Calculated properties

compound  symmetry  case  method  remark  result
tetragonal NiTiHf2  P4/mmm, no. 123  (110) surface plane, 4.4 Å slab  DFT (r2SCAN)  -  density of states within about 0.2 eV of the Fermi level 0.947 states/eV per atom
tetragonal Pd2Ti3  P4/mmm, no. 123  (110) surface plane, 8.0 Å slab  DFT (r2SCAN)  doubtful  density of states within about 0.2 eV of the Fermi level 0.863 states/eV per atom; spin polarisation near the Fermi level 11.25 %
NiPd2  -  thin film exposing the (001) face, ≈12-Å-thick layer, film plane {110} in the underlying cubic frame, outermost Pd exchanged for Rh  hybrid DFT (HSE06)  -  density of states within about 0.2 eV of the Fermi level 0.357 states/eV per atom; spin polarisation near the Fermi level -41.36 %; largest spin moment on one atom 1.427 μB
Sc2CuS  Cmcm  (001) surface, 11.2 Å film  DFT (r2SCAN)  -  density of states within about 0.2 eV of the Fermi level 0.564 states/eV per atom
orthorhombic WV  Imma, no. 74  (001) surface plane, 17.4 Å slab  DFT (PBEsol)  -  density of states within about 0.2 eV of the Fermi level 0.868 states/eV per atom
tetragonal Cu4HfY  P4/mmm, no. 123  -  DFT (PBEsol)  -  density of states within about 0.2 eV of the Fermi level 0.444 states/eV per atom
triclinic Ca3Sr2Ba2  P-1, no. 2  -  r2SCAN+SOC  -  density of states within about 0.2 eV of the Fermi level 1.253 states/eV per atom
orthorhombic GaZr2Y  Cmcm, no. 63  (110) surface plane, 12.5 Å slab  hybrid DFT (HSE06)  -  density of states within about 0.2 eV of the Fermi level 0.738 states/eV per atom
TiY8  -  thin film exposing the (100) face, ≈10-Å-thick layer, film plane {110} in the underlying cubic frame, outermost Y exchanged for Sc  DFT (PBEsol)  -  density of states within about 0.2 eV of the Fermi level 2.053 states/eV per atom
monoclinic Cu3NiPt2  C2/m, no. 12  (100) surface plane, 11.7 Å slab  vdW-DF-C09  doubtful: the average over energy may be far from the value at the Fermi level itself, and can even change the other way  density of states within about 0.2 eV of the Fermi level 0.728 states/eV per atom
tetragonal CuAuPt4  P4/mmm, no. 123  (101) surface plane, 10.7 Å slab  DFT (r2SCAN)  -  density of states within about 0.2 eV of the Fermi level 1.061 states/eV per atom
tetragonal NiRh5  P4/mmm, no. 123  (110) surface plane, 3.8 Å slab  BEEF-vdW  -  density of states within about 0.2 eV of the Fermi level 2.342 states/eV per atom
Mg2NiAg  Fm-3m  (110) surface, 6.7 Å film  DFT-LDA  -  density of states within about 0.2 eV of the Fermi level 0.496 states/eV per atom
Mg5Pt6Al  Immm  (001) surface, 12.4 Å film  DFT (r2SCAN)  -  density of states within about 0.2 eV of the Fermi level 0.385 states/eV per atom
tetragonal Sn3In  I4/mmm, no. 139  (100) surface plane, 4.7 Å slab  v2-sregTM  doubtful  density of states within about 0.2 eV of the Fermi level 0.445 states/eV per atom
tetragonal Nb2Ti  I4/mmm, no. 139  (001) surface plane, 9.6 Å slab  HSEsol  -  density of states within about 0.2 eV of the Fermi level 0.822 states/eV per atom